gas-phase fragmentation of GeClI⁺ to Cl⁺ and neutral GeI | ωB97M-V//ωB97X-D3(BJ) (remark: not checked against measurements) | dissociation energy at 0 K: 7.49 eV
gas-phase dissociation CH2=C=O⁺ → CHCO⁺ + H, parent molecule: ketene | ωB97M-V//ωB97X-D3(BJ) (remark: not checked against measurements) | dissociation energy at 0 K: 4.78 eV